According to rev-vdW-DF2, an ordered monolayer of the thiol C6H6S (R-SH → RS* + ½ H2, R = phenyl) on bare Cu(100) (4.51 molecules per nm², 2 per cell) (remark: not checked against measurements) has a work function of the bare surface of 4.81 eV.

According to optB88-vdW on rev-vdW-DF2 geometries, an ordered monolayer of the phosphonic acid C2H7O3P (R-PO(OH)2 → RPO3H* + ½ H2, R = ethyl) on pristine (100) face of TiN (areal density 4.48 nm⁻², 2-molecule supercell) (remark: not checked against measurements; noisy by about 0.05 eV) has a work function of the bare surface of 3.19 eV.

According to rev-vdW-DF2, an ordered monolayer of the carboxylic acid C11H5F17O2 (R-COOH → RCOO* + ½ H2, R = 1H,1H,2H,2H-perfluorodecyl) on bare Mo(110) surface (areal density 2.38 nm⁻², 1-molecule supercell) (remark: not checked against measurements) has a work function of the bare surface of 4.83 eV.

According to optB88-vdW on rev-vdW-DF2 geometries, an ordered monolayer of the phosphonic acid C6H6F9O3P (R-PO(OH)2 → RPO3H* + ½ H2, R = 1H,1H,2H,2H-perfluorohexyl) on bare W(110) surface (areal density 2.36 nm⁻², 1-molecule supercell) (remark: not checked against measurements; noisy by about 0.05 eV) has a work function of the bare surface of 5.05 eV.